Calculated properties

Within DFT (r2SCAN), a Ga substitutional on Al paired with a B substitutional on Al in aluminium nitride (AlN) (charge +1, C1 symmetry, local vibrational mode: the highest of 2) is found to have a KE(defect B)/KE(mode) of 0.60, a modal KE fraction (N neighbour, 1.52 Å from defect B) of 0.17, a kinetic energy distribution (KED) fraction for the more strongly contributing of 2 N atoms located 1.53 Å from the defect B of 0.05, a KE(N)/KE(mode) for N at 1.53 Å from defect B (lower ratio of 2 such atoms) of 0.04 and an inclination to the c axis of the motion of the boron atom in the defect of 66 degrees.